r2SCAN+rVV10 with HSE06 band edges predicts that cubic SrCl2 (110) on a tetragonal ZnCN2 (110) substrate has a valence offset (film less substrate) of -1.23 eV and a conduction offset (film less substrate) of 0.499 eV.

r2SCAN+rVV10 gives a cubic BaZrO3 (100)/monoclinic Li3TaO4 (001) junction a work of separation of 2.27 J/m², a shortest distance across of 2.04 Å and an interface dipole of -0.709 eV.

r2SCAN+rVV10 predicts that a delafossite PtCoO2 (0001)/tetragonal Nb4O5 (100) junction has a work of separation of 5.29 J/m², a shortest distance across of 2.12 Å and a contact potential of 1.03 eV.

HSE06+SOC predicts that the Al0.5625In0.4375P/AlP heterojunction on GaAs(001) has an electron barrier from the first layer into the second of -0.377 eV, a hole barrier from the first layer into the second of 0.0865 eV, a theoretical first layer's gap of 2.18 eV and a theoretical second layer's gap of 1.89 eV.

r2SCAN+rVV10 predicts that a tetragonal Sr2ZnN2 (001)/cubic GaP (100) junction has a work of separation of 1.56 J/m², a shortest distance across of 1.91 Å and an interface dipole of -3.02 eV.

r2SCAN+rVV10 predicts that P63/mmc Ti3Al(0001) on R-3m PdCoO2(0001) has a work of separation of 6.65 J/m², a shortest distance across of 2.58 Å and a contact potential of -0.125 eV.

r2SCAN predicts that TaPt2Be (P4/mmm, No. 123) has a shear modulus of 121 GPa and a Young's modulus of 312 GPa.

r2SCAN+rVV10 predicts that I4/mmm TiAl3(001) on F-43m InP(100) has a shortest distance across of 2.43 Å.

r2SCAN+rVV10 with HSE06 band edges gives trigonal MgCl2 (0001) on an orthorhombic Ag2GeS3 (100) substrate a valence offset (film less substrate) of -2.86 eV and a conduction offset (film less substrate) of 2.52 eV.

r2SCAN+rVV10 predicts that Pnma Pd3B(001) on Pmc21 AlGaN2(100) [wurtzite (11-20)], fit 3 has a shortest distance across of 1.41 Å and an interface dipole of 0.272 eV.

r2SCAN+rVV10 predicts that a bcc Cr (100)/cubic VN (100) junction has a shortest distance across of 1.95 Å and a contact potential of 0.0229 eV.

r2SCAN+rVV10 with HSE06 band edges predicts that tetragonal ZnGa2Se4 (100) on a cubic AlP (100) substrate has a valence offset (film less substrate) of 0.316 eV and a conduction offset (film less substrate) of 0.479 eV.